DFT results

Q: What does r2SCAN on r2SCAN+rVV10 geometries give for a free-standing (111) film of 6 cation layers cut from polar orthorhombic (Pca21) ZrO2 (polar axis c, with 1 × (OH⁻ added on the positive face and H⁺ added on the negative face), doped with 1 Ge for Zr per 46 Å² cell, dopants in the middle layers) (remark: not checked against measurements)?
A: The reaction energy for Ge doping that consumes rutile GeO₂ and yields monoclinic ZrO₂ is 1.078 eV per Ge.

Q: What does LDA on r2SCAN+rVV10 geometries give for a free-standing (111) slab of monoclinic (P21/c) Hf₀.₅Zr₀.₅O₂ with 6 cation layers (Hf and Zr in alternate planes, bare, doped with 1 Ge for Hf per 49 Å² cell, dopants in the outermost cation layer) (remark: not checked against measurements; includes a lasting rearrangement of the host)?
A: The reaction energy for Ge doping that consumes rutile GeO₂ and yields monoclinic HfO₂ is 0.181 eV per Ge and the E_vac offset change vs. undoped film (dopant-side face − far face) is 0.37 eV.

Task: estimate the r2SCAN on r2SCAN+rVV10 geometries result for a free-standing (110) film of 6 cation layers cut from rutile (P42/mnm) SnO2 (2×1 cell, bare, doped with 1 Ge for Sn per 43 Å² cell, dopants in the second cation layer) (remark: not checked against measurements).
Answer: solution energy (taking up rutile GeO2 and giving off rutile SnO2) 0.476 eV per Ge and E_vac offset change vs. undoped film (dopant-side face − far face) 0.08 eV